Crystal  Symmetry  Case  Method  Refractive index at 365 nm (for photon energies below the direct gap)  Birefringence at 365 nm (if below the direct band gap)
AcGaO3  Pm-3m, No. 221  gap: HSE06, wavelength: 365, thickness: 500  r²SCAN with independent particles and HSE06's gap, at 365 nm  2.12  0.000